Simulation summary

r2SCAN predicts that monoclinic ScZr5N4 [C2/m] (remark: metallic, and in good metals electrons carry most of the heat) has a ratio of bulk to shear moduli (K/G) of 1.75, a vl of 7.04 km/s, a transverse sound velocity of 4.01 km/s, a mean acoustic wave velocity of 4.46 km/s, a Debye temperature (ΘD) of 545 K and a lower limit of lattice thermal conductivity of 1.4 W/(m K).
r2SCAN predicts that monoclinic CuInZrSe3 [P2_1/m] has a principal EFG component Vzz at the Cu site of 1.81 ×10²¹ V/m², a ηQ(Cu) of 0.02, an unsigned quadrupole coupling constant (QCC) of Cu of 9.61 MHz, a highest-frequency Cu NQR line of 4.80 MHz, a principal EFG component Vzz at the In site of 2.60 ×10²¹ V/m² and a ηQ(In) of 0.31.